Computed values

Task: estimate the PBEsol with a finer k-mesh on r2SCAN+rVV10 geometries result for the short-circuited TiN(111)/wz-Al₀.₆₇Sc₀.₃₃N(0001)/TiN(111) heterostructure with each electrode terminated by its Ti plane (8 cation planes thick, ordered alloy with zigzag chains of the rarer cation, rock-salt TiN strained to fit the film, single domain, with 1/3 O added for each outermost cation at its top interface, polarized away from the top interface) (remark: not checked against measurements; the electrode is strained by up to 5.6%; an interface reacted; includes any change in the interface's reconstruction).
Answer: energy relative to the stoichiometric interface (O₂ reference at 0 K, uncorrected) -4.15 eV per O added